LAK ΔSCF on r²SCAN geometries gives an In atom (with a share of the trapped electrons; neighbours O at 2.16, 2.19 and 2.21 Å; nearest metal Zn at 2.99 Å; 2.16 Å from the defect) at an O vacancy holding one H (charge -1; as H on metal; the missing O was bonded to 1 In, 1 Ga and 2 Zn; nearest metals Ga at 1.9 Å, Zn at 2.0 Å, In at 2.2 Å, Zn at 2.7 Å and Ga at 3.5 Å) in underdense amorphous InGaZnO4 of density 5.53 g/cm³ (remark: not checked against measurements; a learned potential made the glass; it may ionize in a larger cell; metals trap two of the electrons, and in HSE06 such forms are almost never as stable as charge +1; without the cell's charged background, about 0.2 eV higher per unit of positive charge) an indium 3d core-level binding energy minus its mean value in the film without defects of -1.02 eV.

ωB97M-V//ωB97X-D3(BJ) gives the gas-phase dissociation Mo(NtBu)2Br⁺ → Mo(NtBu)Br⁺ + NtBu (remark: not checked against measurements) a fragmentation energy at 0 K of 4.23 eV.

DFT (LDA) predicts that w-AlN:Gd with Gd at 8.33% of cation sites ((0001) growth plane, -2% biaxial strain, disorder represented by a single quasi-random Al44Gd4N48 supercell) (remark: not checked against measurements) has a cell parameter a of 3.088 Å and a c lattice parameter of 5.071 Å.

DFT-PBEsol gives Be-doped rock-salt MgO (6 Be replacing Mg in 16 formula units) (lowest-energy config. found, stress = 0, SG P1, pseudocubic a ≤ b ≤ c) (remark: the same calculation in r2SCAN+rVV10 missed its lab check; the rock-salt cell is probably only metastable; the rock-salt cell is far from its ideal form) a soft-mode frequency along the a axis of 429 cm⁻¹, a soft phonon frequency for polarization along b of 619 cm⁻¹, a soft-mode frequency ωs in the c direction of 159 cm⁻¹, a relative contribution of the soft mode to the lattice dielectric constant along a of 0.07, a proportion of the ionic dielectric response along b arising from the soft phonon of 0.09 and a soft-mode fraction of the ionic dielectric constant along c of 0.23.

rev-vdW-DF2//r²SCAN+rVV10 predicts that Al(iPr)3 adsorbed on α-cristobalite SiO2(101) with 4.9 single silanols per nm² (adsorbed as the whole molecule, 0.61 per square nanometre) (remark: the same calculation in r2SCAN+rVV10 missed its lab check) has an E_ads (negative for stable adsorption) of -1.23 eV.

CCSD(T)//ωB97X-D3(BJ) predicts that the gas-phase dissociative electron attachment e⁻ + MoCpF → MoF⁻ + Cp (remark: not checked against measurements; some of this molecule's thresholds have a large triples correction; a ground state's spin is unsure) has a 0 K thermochemical threshold energy of 3.23 eV.

DFT (r2SCAN) predicts that tetragonal P42/nmc Hf0.5Zr0.5O2 with Sr substituting 6.25% of the cation sites and charge-compensating vacancies on 3.12% of the O sites (0% biaxial strain relative to the polar phase's (001) plane, lowest-energy orientation for this phase, one Hf15Zr15Sr2O62 SQS cell) (remark: the same calculation in r2SCAN+rVV10 missed its lab check; the tetragonal cell is distorted, and is tetragonal only on average) has an average low-frequency dielectric constant at constant strain of 30.3, a strain-clamped static relative permittivity normal to the film, fourfold axis perpendicular to the film normal of 35.4, a lowest principal low-frequency permittivity at constant strain, electronic plus ionic of 24.6, an intermediate principal low-frequency dielectric constant at constant strain, ionic plus electronic of 29.5 and a maximum principal value of the clamped static dielectric tensor (constant strain) of 36.8.

LAK on r²SCAN geometries gives an O atom (bonded to 1 In and 2 Zn at 1.89 to 2.13 Å) in amorphous multicomponent oxide with In, Ga and Zn cations in a mole ratio of 4:2:3 (melt-quench model no. 3, without defects) (remark: such values missed their lab check; a learned potential made the glass) a ¹⁷O quadrupolar coupling constant C_Q of 5.19 MHz.

HSE06 on r²SCAN geometries gives an O atom (bonded to 3 Ga; 2.46 Å from the defect) at interstitial H (charge +1; as a hydroxyl; nearest metals Ga at 2.3 Å, Ga at 2.4 Å, Ga at 2.4 Å, Ga at 2.8 Å and Ga at 3.0 Å) in amorphous Ga2O3 (a-Ga2O3) (remark: such values missed their lab check; a learned potential made the glass) a ¹⁷O quadrupolar coupling constant C_Q of 5.83 MHz.

HSE06 (partly with r²SCAN force constants) + T-matrix and Boltzmann transport predicts that C-site Pd (PdC) in 4H-carborundum in P6_3mc (4H polytype, C(h) site, q = +2, no phonon-carrier scattering, directionally averaged) (remark: the same calculation in r2SCAN missed its lab check on dopants that give free carriers; the defect's scattering is probably a little low; rough, as it's largely extrapolated to long waves; from a small supercell, whose images affect the defect strongly) has a lattice thermal conductivity κL (300 K, 1e21 defects/cm³) of 37.8 W m⁻¹ K⁻¹.

transition-state theory on rev-vdW-DF2//r²SCAN+rVV10 predicts that (1,3-cyclohexadiene)(p-cymene)ruthenium adsorbed on a full inhibitor layer of acetylacetone (enol) (bound by Hacac → C5H7O2* + ½ H2; 2.5 per nm²), less one molecule per cell, on bare ruthenium(0001) (surface cell area 1.57 nm², p = 10 Pa) (remark: not checked against measurements; with estimated vibrations) has a log10 of the equilibrium fractional coverage by the intact molecule at 250 °C, ignoring reactions of -7.5.

HSE06 + Boltzmann transport with a constant mean free path predicts that CaPdIn2 in Cmcm (relaxed using the r2SCAN functional, a the shortest axis and b the longest) (remark: not checked against measurements) has a three-axis-averaged transverse orbital Δρ/ρ(0) at Bℓ = 100 T nm (ℓ the mean free path) of 2.7 %, a three-axis-averaged transverse orbital Δρ/ρ(0) at Bℓ = 1000 T nm (ℓ the mean free path) of 56 %, a longitudinal Lorentz-force magnetoresistance Δρ/ρ0 (three-axis mean, B × mean free path = 100 T nm) of 1.0 % and a longitudinal Lorentz-force magnetoresistance Δρ/ρ0 (three-axis mean, B × mean free path = 1000 T nm) of 21 %.

RPBE-D3(0) on r²SCAN+rVV10 geometries predicts that a single He atom on a pristine freestanding 1H-MoS2 monolayer (remark: r2SCAN+rVV10 missed its lab check on the few such cases measured) has a physisorption energy (negative if bound) of -0.022 eV.

ωB97X-D3(BJ) gives the reactant complex of the gas-phase ligand exchange Ga(C2H5)3 + AlCl3 → Ga(C2H5)2Cl + Al(C2H5)Cl2 (singlet) a d(Al–C) for the bond formed by the reaction of 2.98 Å and a Mayer bond order (MBO) of the Al–C bond created during the reaction of 0.05.

LAK + Boltzmann transport with a constant mean free path gives Ca2Rh5B4 in Fmmm (r2SCAN-relaxed structure, a < b < c) (remark: the same calculation in r2SCAN missed its lab check) a normal Hall coefficient at 295 K (low field along a, negative for n-type conduction) of 2.38 ×10⁻¹⁰ m³/C, a low-field ordinary Hall constant at 295 K for a field applied along the b direction (positive if hole-like) of 7.24 ×10⁻¹⁰ m³/C, an ordinary weak-field Hall coefficient at 295 K with the field along the c axis (negative for electron-like carriers) of 6.33 ×10⁻¹⁰ m³/C and a directional mean of the ordinary Hall coefficient for ωcτ ≪ 1 at 295 K (RH < 0 for electrons) of 5.32 ×10⁻¹⁰ m³/C.

harmonic transition-state theory on RPBE//rev-vdW-DF2 gives the surface reaction MoO2Cl2(ads) + B(ads) → MoO2Cl(ads) + BCl(ads) on Mo(110) a log10 of the forward rate constant in s⁻¹ at 200 °C, per site at unit coverages of 2.9, a log10 of the forward rate constant in s⁻¹ at 300 °C, per site at unit coverages of 4.6, a log10 of the forward rate constant in s⁻¹ at 400 °C, per site at unit coverages of 5.9 and a base-10 logarithm of the per-site reverse rate constant in s⁻¹ at 300 °C and unit coverages of 3.3.

hybrid DFT (HSE06) gives a Si vacancy (VSi) in zincblende SiGe (an ordered alloy, charge -3, spin 1/2, about C2v symmetry, nucleus: Si with 4 Ge at 2.40 to 2.42 Å, 6.32 Å from the atom with the most spin, mean of 2 alike) a Voronoi spin population of the atom of 0.017 electrons, a site-projected net spin of s character (PAW sphere) of 0.001 electrons and a site-projected net spin of p character (PAW sphere) of 0.006 electrons.

hybrid DFT (HSE06) predicts that TiIrGe in Pnma (r2SCAN cell and atomic positions, with c > a > b) has an average carrier speed at the Fermi level of 3.00 ×10⁵ m/s.

RPBE//r²SCAN+rVV10 gives an inhibitor layer of imidazole (bound by imidazole → C3H3N2* + ½ H2) on clean TiN(100) surface (1.78 nm² surface unit cell) (remark: r2SCAN+rVV10 missed its lab check on layers' densities and losses) a ΔE_rxn per added molecule, 0 → 0.6 nm⁻² of -0.12 eV, a ΔE_rxn per added molecule, 0.6 → 1.1 nm⁻² of 0.15 eV, a ΔE_rxn per added molecule, 1.1 → 1.7 nm⁻² of -0.01 eV, a ΔE_rxn per added molecule, 1.7 → 2.2 nm⁻² of 0.09 eV, a ΔE_rxn per added molecule, 2.2 → 3.4 nm⁻² of 0.42 eV and a ΔE_rxn per added molecule, 3.4 → 3.9 nm⁻² of 0.45 eV.

LAK on r²SCAN geometries predicts that β-phase Ga2O3 (C2/m) doped on O sites to H/(H + O) = 1.11 at.% (6.3×10²⁰ H atoms/cm³) (charge-neutral periodic doping, site bonded to 3 gallium atoms (1 tetrahedral), cell fixed to the undoped r2SCAN lattice, dopant site symmetry m, no spin-orbit interaction) (remark: the same calculation in HSE06 missed its lab check; another form is close in energy, and other methods may prefer it) has an electron optical effective mass along a from the rigid bands of the pristine host at equal carrier density of 0.400 m₀, a rigid-band optical effective mass of the undoped host along the b axis at the same electron density of 0.393 m₀ and a m*_opt ⊥ ab (rigid-band model of the undoped host at the same electron density) of 0.386 m₀.

PBE0-D3(BJ)//ωB97X-D3(BJ) predicts that the gas-phase dissociation GaCpMe → GaMe + Cp (remark: not checked against measurements) has a bond strength (BDE, 0 K) of 1.31 eV.

DFT (r2SCAN) predicts that hydrogen interstitial close to the amorphous HfO2/amorphous InGa3Zn2O8 interface (d = 0.9 Å from interface 1 into a-InGa3Zn2O8, bonding: 1 O (q = +1), 1 O (q = -1)) (remark: one site in one model; one charge is only metastable; includes a wider rearrangement of the stack; the H stays a proton, with its electrons on the stack's own atoms; the same calculation in HSE06 missed its lab check) has a +1/0 trap level above the valence band edge of amorphous InGa3Zn2O8 of 4.14 eV and a +1/-1 trap level above the valence band edge of amorphous InGa3Zn2O8 of 3.02 eV.

B2GP-PLYP-D3(BJ)//ωB97X-D3(BJ) gives the formation of the TiCl⁺/OH⁻ ion pair in electron collisions with free TiCl(OH) molecules (remark: not checked against measurements) a 0 K thermochemical threshold energy of 10.57 eV.

r²SCAN on HSE06 geometries predicts that an O-vacancy complex (OC–VC) in carbon in Fd-3m (charge q = -2, electron spin 1, symmetry ≈ Cs) (remark: such values missed their lab check; not corrected for spin contamination) has a ZFS parameter D (spin-spin only) of 3190 MHz and a magnitude of the transverse zero-field splitting from dipolar spin-spin coupling alone of 248 MHz.